{"formula": "Ni₂Zr₃Ge₄", "sg": "C2/m, No. 12", "case": "neutral Zr vacancy defect (Vac_Zr) (8-fold site), 27-atom supercell", "xc": "mBEEF", "DOS near E_F (about ±0.4 eV) [states/eV per atom]": 0.489}
{"formula": "TaMoW₂B₂", "sg": "Cmmm, No. 65", "xc": "HSE06", "remark": "doubtful: it includes the strain energy of another functional's geometry", "ΔH_f [eV per atom]": -0.42}
{"formula": "ZrVPt6", "sg": "P4/mmm", "case": "neutral Pt vacancy (next to 8 Pt and 4 Zr), 32-atom cell, from the pure elements", "xc": "PBEsol", "defect formation energy [eV]": 1.93}
{"formula": "ordered Hf₀.₇₅Ti₀.₂₅N", "sg": "C2/m, No. 12", "case": "C dopant on a N site (C_N) (site 1 of 5), 1/24 substitution", "xc": "r²SCAN", "substitution energy E_sub [eV]": 1.29}
{"formula": "KAlTi₂O₆", "sg": "C2/c, No. 15", "case": "(010) surface, 11.4 Å thick film", "xc": "HSE06", "EA [eV]": 2.26}
{"formula": "Ca₅InGa₂", "sg": "Fmmm, No. 69", "case": "neutral Ca-on-In antisite (Ca_In), 32-atom supercell", "xc": "PBEsol", "DOS near E_F (about ±0.4 eV) [states/eV per atom]": 0.873}
{"formula": "ordered W₀.₂₅Mo₀.₇₅Ru₃", "sg": "P-6m2, No. 187", "case": "neutral Ru vacancy defect (Vac_Ru) (next to 3 Mo, 8 Ru and 1 W), 48-atom supercell", "xc": "HSE06", "DOS near E_F (about ±0.4 eV) [states/eV per atom]": 0.781}
{"formula": "BaMg₂Ag₂Ga₂", "sg": "R-3m, No. 166", "xc": "r²SCAN", "length of lattice vector a [angstrom]": 4.570, "unit-cell edge length c [angstrom]": 27.05}